## Al5BNP3As2 in Pm, -1% (100) biaxial strain
HSE06 results
longest N–X distance (X = first-shell neighbor): 1.556 Å
out-of-plane strain normal to (100): 0.629 %

## C2N4O4S3 in C2/c
rVV10 results
softest optical mode frequency at q = 0 (negative if unstable): 40.01 cm-1

## ScPtAu7 in Imm2
HSE06 results
computed band gap: 0.00 eV

## Ge5C in Fmmm
PBEsol results
volume: 20.1 Å³/atom